Calculated properties

r²SCAN gives an O atom (bonded to 2 In, 1 Ga and 1 Zn; 3.52 Å from the defect) at interstitial H (charge +1; as a hydroxyl; nearest metals Ga at 2.5 Å, In at 2.8 Å, In at 2.9 Å, In at 3.0 Å and In at 3.0 Å) in amorphous InGaZnO4 of low density (4.75 g/cm³) (remark: such values missed their lab check; a learned potential made the glass; includes a lasting rearrangement of the glass) a quadrupole coupling C_Q of ¹⁷O of -1.03 MHz and a field-gradient asymmetry η of 0.39. r²SCAN gives an O atom (bonded to 1 In, 1 Ga and 3 Zn; to 1 Ga and 3 Zn without the defect; 3.02 Å from the defect) at an O vacancy (charge 0; the missing O was bonded to 1 In, 2 Ga and 1 Zn; nearest metals In at 1.7 Å, Ga at 2.0 Å, Zn at 2.1 Å, Ga at 2.2 Å and In at 3.7 Å) in amorphous In-Ga-Zn oxide (In:Ga:Zn = 3:1:2) (remark: such values missed their lab check; a learned potential made the glass; it may ionize in a larger cell) a quadrupole coupling C_Q of ¹⁷O of 2.46 MHz and a field-gradient asymmetry η of 0.46.